DFT results

Compound	Symmetry	System	Functional	Result	experimental value
CoFe3B2	Fmm2	-	MACE-MPA-0 (machine-learned potential)	enthalpy of formation -0.3 eV/atom	-
MoMnN2	P-6m2	-	GGA-PBEsol	a 2.816 angstrom; c-axis lattice parameter 10.50 angstrom; mass density 8.234 g/cc; average nearest-neighbor distance ⟨dNN⟩ 2.069 angstrom; minimum distance from N to its nearest neighbors 2.039 angstrom; longest N–X distance (X = first-shell neighbor) 2.133 angstrom	-
SnGeSi2O8	Immm	uniaxially strained by +2% along [100], zero transverse strain	r2SCAN meta-GGA	directional harmonic mean hole mass ⟨1/mh*⟩⁻¹ 1.347 mₑ; total energy per atom referenced to zero strain 6.090 meV per atom; σ_uniaxial (tensile > 0) 10.99 GPa	-
RuMo	P4/mmm	lattice fixed to that of MoCu	DFT-LDA	calculated bandgap energy 0.0 eV	unstrained Mo0.5Ru0.5 (alloy): band gap = 0 eV (a metal, no gap)